{"compound": "CdZnAsI", "space_group": "P3m1", "method": "PBE+D3(BJ)", "wavenumber of the lowest-lying optical phonon at the Brillouin zone centre (negative if imaginary) [cm^-1]": 28.20}
{"compound": "hcp cobalt", "space_group": "P6₃/mmc", "system": "-0.8% (0001) biaxial strain", "method": "PBE", "wavenumber of the lowest-lying optical phonon at the Brillouin zone centre (negative if imaginary) [cm^-1]": 151.0}